CsK2Cl3 (space group P-3m1) by PBEsol → calculated smallest direct gap 4.947 eV